Calculated properties

HCOOH* → CHOH* + O* on Co(0001); harmonic transition-state theory on optB88-vdW//rev-vdW-DF2 (remark: the same calculation in rev-vdW-DF2 missed its lab check on barriers; the barrier may be far too high, as the path may not begin at the reactant's lowest pose); log10(k_1/s⁻¹), forward step, T = 200 °C 4.0; log10(k_1/s⁻¹), forward step, T = 300 °C 5.4; log10(k_1/s⁻¹), forward step, T = 400 °C 6.3; 300 °C reverse rate constant per site at unit coverages, log10(k/s⁻¹) 4.6; common logarithm of the reaction probability per molecule striking the surface from the gas at 300 °C -5.2
surface reaction CH₃CH₂C(ads) → CH₃CHC(ads) + H(ads) on the Mo/N-terminated (001) plane of β-Mo₂N; harmonic transition-state theory on r2SCAN+rVV10//rev-vdW-DF2 (remark: the same calculation in rev-vdW-DF2 missed its lab check on barriers); log10(k_1/s⁻¹), forward step, T = 200 °C 10.2; log10(k_1/s⁻¹), forward step, T = 300 °C 10.7; log10(k_1/s⁻¹), forward step, T = 400 °C 11.1; 300 °C reverse rate constant per site at unit coverages, log10(k/s⁻¹) 7.9
the reaction hfac* + NH3* → Hhfac* + NH2* on Cu(111), Hhfac: hexafluoroacetylacetone (enol), hfac: hexafluoroacetylacetonate; harmonic transition-state theory on r2SCAN+rVV10//rev-vdW-DF2 (remark: the same calculation in rev-vdW-DF2 missed its lab check on barriers; a lower minimum lies just before the saddle); 200 °C forward rate constant per site at unit coverages, log10(k/s⁻¹) 1.9; 300 °C forward rate constant per site at unit coverages, log10(k/s⁻¹) 3.6; 400 °C forward rate constant per site at unit coverages, log10(k/s⁻¹) 4.8
transfer of a 1,3-cyclohexadiene ligand from adsorbed RuO(chd) to the Ru(101̄5) surface to leave adsorbed RuO, chd: 1,3-cyclohexadiene; harmonic transition-state theory on optB88-vdW//rev-vdW-DF2 (remark: the same calculation in rev-vdW-DF2 missed its lab check on barriers); log10(k_1/s⁻¹), forward step, T = 200 °C 8.3; log10(k_1/s⁻¹), forward step, T = 300 °C 9.1; log10(k_1/s⁻¹), forward step, T = 400 °C 9.7; 300 °C reverse rate constant per site at unit coverages, log10(k/s⁻¹) 4.3
the reaction Al(CH3)Br* → Al(CH3)* + Br* on W(110); harmonic transition-state theory on rev-vdW-DF2 (remark: this method missed its lab check on barriers; a bond is so stretched that an adsorbate may be little more than its pieces); log10(k_1/s⁻¹), forward step, T = 200 °C 12.3; log10(k_1/s⁻¹), forward step, T = 300 °C 12.4; log10(k_1/s⁻¹), forward step, T = 400 °C 12.4
decomposition of surface-bound SiClN(CH₃)₂ to surface-bound N(CH₃)₂ and SiCl on silicon-terminated C54-TiSi₂(111); harmonic transition-state theory on r2SCAN+rVV10//rev-vdW-DF2 (remark: the same calculation in rev-vdW-DF2 missed its lab check on barriers); log10(k_1/s⁻¹), forward step, T = 200 °C 6.1; log10(k_1/s⁻¹), forward step, T = 300 °C 7.2; log10(k_1/s⁻¹), forward step, T = 400 °C 8.0
reaction MoCp(CO)(NO)* → MoCp(CO)* + NO* on Mo(110); harmonic transition-state theory on r2SCAN+rVV10//rev-vdW-DF2 (remark: the same calculation in rev-vdW-DF2 missed its lab check on barriers; an earlier saddle may be higher); log10(k_1/s⁻¹), forward step, T = 200 °C 2.8; log10(k_1/s⁻¹), forward step, T = 300 °C 4.6; log10(k_1/s⁻¹), forward step, T = 400 °C 5.9
CH₂CHCHCH₂O* → CH₂CHCHCH₂* + O* on Rh(111); harmonic transition-state theory on rev-vdW-DF2 (remark: this method missed its lab check on barriers); log10(k_1/s⁻¹), forward step, T = 200 °C 6.5; log10(k_1/s⁻¹), forward step, T = 300 °C 7.7; log10(k_1/s⁻¹), forward step, T = 400 °C 8.6; 300 °C reverse rate constant per site at unit coverages, log10(k/s⁻¹) 1.9
the reaction HCN* → CN* + H* on Si-terminated NbSi2(10-12); harmonic transition-state theory on optB88-vdW//rev-vdW-DF2 (remark: the same calculation in rev-vdW-DF2 missed its lab check on barriers; the surface itself rearranges; the barrier may be far too high, as the path may not begin at the reactant's lowest pose); log10(k_1/s⁻¹), forward step, T = 200 °C 2.6; log10(k_1/s⁻¹), forward step, T = 300 °C 4.6; log10(k_1/s⁻¹), forward step, T = 400 °C 6.0; 300 °C reverse rate constant per site at unit coverages, log10(k/s⁻¹) 6.7; common logarithm of the reaction probability per molecule striking the surface from the gas at 300 °C 0.0
H atom transfer from adsorbed CH₂CCH to the Si-terminated TaSi₂(101̄2) surface, leaving CHCCH*; harmonic transition-state theory on optB88-vdW//rev-vdW-DF2 (remark: the same calculation in rev-vdW-DF2 missed its lab check on barriers; the surface itself rearranges); log10(k_1/s⁻¹), forward step, T = 200 °C 5.4; log10(k_1/s⁻¹), forward step, T = 300 °C 6.7; log10(k_1/s⁻¹), forward step, T = 400 °C 7.7; 300 °C reverse rate constant per site at unit coverages, log10(k/s⁻¹) 4.9
SiH₂Cl₂* dissociation to SiH₂Cl* + Cl* over the Ru/Si-terminated CsCl-type RuSi(110) slab; harmonic transition-state theory on r2SCAN+rVV10//rev-vdW-DF2 (remark: the same calculation in rev-vdW-DF2 missed its lab check on barriers; it probably has a faster way to split); log10(k_1/s⁻¹), forward step, T = 200 °C 1.9; log10(k_1/s⁻¹), forward step, T = 300 °C 3.8; log10(k_1/s⁻¹), forward step, T = 400 °C 5.2; 300 °C reverse rate constant per site at unit coverages, log10(k/s⁻¹) 6.8; common logarithm of the reaction probability per molecule striking the surface from the gas at 300 °C 0.0
conversion of adsorbed CH₃CH(CH₂)NC and adsorbed oxygen into adsorbed CH₃C(CH₂)NC and adsorbed OH on Ni(111); harmonic transition-state theory on RPBE//rev-vdW-DF2; 200 °C forward rate constant per site at unit coverages, log10(k/s⁻¹) 3.7; 300 °C forward rate constant per site at unit coverages, log10(k/s⁻¹) 5.3; 400 °C forward rate constant per site at unit coverages, log10(k/s⁻¹) 6.4; 300 °C reverse rate constant per site at unit coverages, log10(k/s⁻¹) 6.7
Ta(CH₃)Cl₄(a) + H(a) → TaCl₄(a) + CH₄(a) on Al₃Ta(110) (Al-terminated); harmonic transition-state theory on rev-vdW-DF2 (remark: this method missed its lab check on barriers; a lower minimum lies just before the saddle); 200 °C forward rate constant per site at unit coverages, log10(k/s⁻¹) 7.4; 300 °C forward rate constant per site at unit coverages, log10(k/s⁻¹) 8.3; 400 °C forward rate constant per site at unit coverages, log10(k/s⁻¹) 8.9
H atom transfer from adsorbed CH₃CH(CH₃)NCCH₂ to the Si-terminated CoSi₂(111) surface, leaving CH₃C(CH₃)NCCH₂*; harmonic transition-state theory on RPBE//rev-vdW-DF2; log10(k_1/s⁻¹), forward step, T = 200 °C -0.2; log10(k_1/s⁻¹), forward step, T = 300 °C 2.0; log10(k_1/s⁻¹), forward step, T = 400 °C 3.7; 300 °C reverse rate constant per site at unit coverages, log10(k/s⁻¹) 6.1; common logarithm of the reaction probability per molecule striking the surface from the gas at 300 °C -7.6
Ru(C₂H₅)F₄* → RuF₄* + C₂H₅* on Al-terminated RuAl(100); harmonic transition-state theory on rev-vdW-DF2 (remark: this method missed its lab check on barriers; only an estimate, as no saddle converged); log10(k_1/s⁻¹), forward step, T = 200 °C -4.4; log10(k_1/s⁻¹), forward step, T = 300 °C -1.2; log10(k_1/s⁻¹), forward step, T = 400 °C 1.0; 300 °C reverse rate constant per site at unit coverages, log10(k/s⁻¹) -3.5
reaction NO* → N* + O* on N-terminated ε-TaN(10-11); harmonic transition-state theory on rev-vdW-DF2 (remark: this method missed its lab check on barriers); log10(k_1/s⁻¹), forward step, T = 200 °C 10.8; log10(k_1/s⁻¹), forward step, T = 300 °C 11.2; log10(k_1/s⁻¹), forward step, T = 400 °C 11.5; 300 °C reverse rate constant per site at unit coverages, log10(k/s⁻¹) -13.7
splitting of chemisorbed AlHCl into adsorbed AlCl and a hydrogen adatom on Al-terminated θ-CuAl₂(001); harmonic transition-state theory on r2SCAN+rVV10//rev-vdW-DF2 (remark: the same calculation in rev-vdW-DF2 missed its lab check on barriers); log10(k_1/s⁻¹), forward step, T = 200 °C 6.2; log10(k_1/s⁻¹), forward step, T = 300 °C 7.4; log10(k_1/s⁻¹), forward step, T = 400 °C 8.2; 300 °C reverse rate constant per site at unit coverages, log10(k/s⁻¹) 11.0
RhF₅* + AlH₃F* → RhHF₅* + AlH₂F* step on the (110) surface of RhAl with mixed Al/Rh termination; harmonic transition-state theory on r2SCAN+rVV10//rev-vdW-DF2 (remark: the same calculation in rev-vdW-DF2 missed its lab check on barriers; only an estimate, as no saddle converged; further bonds break past the saddle); 200 °C forward rate constant per site at unit coverages, log10(k/s⁻¹) -5.0; 300 °C forward rate constant per site at unit coverages, log10(k/s⁻¹) -1.9; 400 °C forward rate constant per site at unit coverages, log10(k/s⁻¹) 0.4
dissociation of adsorbed AlBrCl into adsorbed AlCl and an adsorbed Br atom on Al-terminated γ-TiAl(110); harmonic transition-state theory on rev-vdW-DF2 (remark: this method missed its lab check on barriers); log10(k_1/s⁻¹), forward step, T = 200 °C 9.6; log10(k_1/s⁻¹), forward step, T = 300 °C 10.1; log10(k_1/s⁻¹), forward step, T = 400 °C 10.5; 300 °C reverse rate constant per site at unit coverages, log10(k/s⁻¹) 11.5
reaction Mo(CH3C(CH2)(CH3)N)* → Mo* + CH3C(CH2)(CH3)N* on Si-terminated hexagonal MoSi2(10-11); harmonic transition-state theory on optB88-vdW//rev-vdW-DF2 (remark: the same calculation in rev-vdW-DF2 missed its lab check on barriers; the saddle has no imaginary mode on a rigid slab; the surface itself rearranges; the barrier may be too low, as DFT didn't follow the whole path; a much lower path may exist); log10(k_1/s⁻¹), forward step, T = 200 °C -3.5; log10(k_1/s⁻¹), forward step, T = 300 °C -0.8; log10(k_1/s⁻¹), forward step, T = 400 °C 1.1; 300 °C reverse rate constant per site at unit coverages, log10(k/s⁻¹) 5.5
reaction between adsorbed cyclopentadienyl and an adsorbed oxygen atom on iridium (211) giving cyclo[CCHCHCHCH] and OH (both adsorbed); harmonic transition-state theory on r2SCAN+rVV10//rev-vdW-DF2 (remark: the same calculation in rev-vdW-DF2 missed its lab check on barriers); 200 °C forward rate constant per site at unit coverages, log10(k/s⁻¹) -4.3; 300 °C forward rate constant per site at unit coverages, log10(k/s⁻¹) -1.2; 400 °C forward rate constant per site at unit coverages, log10(k/s⁻¹) 1.0; 300 °C reverse rate constant per site at unit coverages, log10(k/s⁻¹) 0.1
C₂H₅* → CH₃CH* + H* on Al/Co-terminated CoAl(110); harmonic transition-state theory on optB88-vdW//rev-vdW-DF2 (remark: the same calculation in rev-vdW-DF2 missed its lab check on barriers); log10(k_1/s⁻¹), forward step, T = 200 °C 10.6; log10(k_1/s⁻¹), forward step, T = 300 °C 11.0; log10(k_1/s⁻¹), forward step, T = 400 °C 11.3; 300 °C reverse rate constant per site at unit coverages, log10(k/s⁻¹) 6.1
Al(CH₃)₃_ads → Al(CH₃)₂_ads + CH₃_ads on the Al/Ni-terminated (110) face of NiAl (areal density of preadsorbed Ni = 22.4 nm⁻²), 0.94 nm² cell; harmonic transition-state theory on optB88-vdW//rev-vdW-DF2 (remark: the same calculation in rev-vdW-DF2 missed its lab check on clean surfaces' barriers; the surface itself rearranges; the program warned about an electronic state; the layer rearranges into a higher form than its reference, and a lower one may exist; an adsorbed state may be short-lived; may be too fast, as any rise to the separated fragments isn't counted); log10(k_1/s⁻¹), forward step, T = 200 °C 10.1; log10(k_1/s⁻¹), forward step, T = 300 °C 10.6; log10(k_1/s⁻¹), forward step, T = 400 °C 10.9
reaction C2* → 2 C* on Si-terminated IrSi(011) (axes b < a < c); harmonic transition-state theory on RPBE//rev-vdW-DF2 (remark: a lower path, on which other bonds change too, may exist); log10(k_1/s⁻¹), forward step, T = 200 °C -11.8; log10(k_1/s⁻¹), forward step, T = 300 °C -7.5; log10(k_1/s⁻¹), forward step, T = 400 °C -4.4; 300 °C reverse rate constant per site at unit coverages, log10(k/s⁻¹) 4.4
Ti(NH₃)F₄* → TiF₄* + NH₃* on N/Ti-terminated TiN(100); harmonic transition-state theory on optB88-vdW//rev-vdW-DF2 (remark: the same calculation in rev-vdW-DF2 missed its lab check on barriers); log10(k_1/s⁻¹), forward step, T = 200 °C 0.2; log10(k_1/s⁻¹), forward step, T = 300 °C 2.4; log10(k_1/s⁻¹), forward step, T = 400 °C 4.0
CH₂CH* → C₂H₂* + H* on Al/Sc-terminated Al₃Sc(111); harmonic transition-state theory on rev-vdW-DF2 (remark: this method missed its lab check on barriers); log10(k_1/s⁻¹), forward step, T = 200 °C 9.2; log10(k_1/s⁻¹), forward step, T = 300 °C 9.9; log10(k_1/s⁻¹), forward step, T = 400 °C 10.4; 300 °C reverse rate constant per site at unit coverages, log10(k/s⁻¹) 6.8
scission of COH* into CO* and H* on the (011) face of PtSi terminated by Si (axes b < a < c); harmonic transition-state theory on rev-vdW-DF2 (remark: this method missed its lab check on barriers; the surface itself rearranges); log10(k_1/s⁻¹), forward step, T = 200 °C 8.8; log10(k_1/s⁻¹), forward step, T = 300 °C 9.5; log10(k_1/s⁻¹), forward step, T = 400 °C 10.0; 300 °C reverse rate constant per site at unit coverages, log10(k/s⁻¹) -2.1
surface reaction SiI₂N(C(CH₃)(NCH(CH₃)₂))(CH(CH₃)₂)(ads) → SiIN(C(CH₃)(NCH(CH₃)₂))(CH(CH₃)₂)(ads) + I(ads) on NiSi₂(111) (Si termination); harmonic transition-state theory on RPBE//rev-vdW-DF2; log10(k_1/s⁻¹), forward step, T = 200 °C 7.9; log10(k_1/s⁻¹), forward step, T = 300 °C 8.7; log10(k_1/s⁻¹), forward step, T = 400 °C 9.3; 300 °C reverse rate constant per site at unit coverages, log10(k/s⁻¹) 2.8
the reaction CH3CHCH* → CH3CCH* + H* on Co/Si-terminated CoSi(100); harmonic transition-state theory on optB88-vdW//rev-vdW-DF2 (remark: the same calculation in rev-vdW-DF2 missed its lab check on barriers; a much lower path may exist); log10(k_1/s⁻¹), forward step, T = 200 °C -1.4; log10(k_1/s⁻¹), forward step, T = 300 °C 1.1; log10(k_1/s⁻¹), forward step, T = 400 °C 2.9; 300 °C reverse rate constant per site at unit coverages, log10(k/s⁻¹) 7.0
the reaction C2H5* + O* → CH3CH* + OH* on Pt(111); harmonic transition-state theory on r2SCAN+rVV10//rev-vdW-DF2 (remark: the same calculation in rev-vdW-DF2 missed its lab check on barriers); 200 °C forward rate constant per site at unit coverages, log10(k/s⁻¹) -1.0; 300 °C forward rate constant per site at unit coverages, log10(k/s⁻¹) 1.4; 400 °C forward rate constant per site at unit coverages, log10(k/s⁻¹) 3.1; 300 °C reverse rate constant per site at unit coverages, log10(k/s⁻¹) 1.8